DFT results

Formula & System & Theory & Remark & Bader charge of the Ni atom [e] & Total Bader charge of the ligands [e] & Outward displacement of the Ni atom [Å] & Length of the Ni atom's shortest bond to the surface [Å] & Number of the Ni atom's remaining bonds to the surface \\
\hline
NiCl$_{2}$(10$\bar{1}$4) + 1 NiCl$_{2}$ unit & added Ni atom (originally bonded to 4 Cl) carrying 1 PEt3, 1.44 nm² cell & r2SCAN+rVV10 & another spin state is close in energy & 0.90 & 0.38 & 0.76 & 2.21 & 3 \\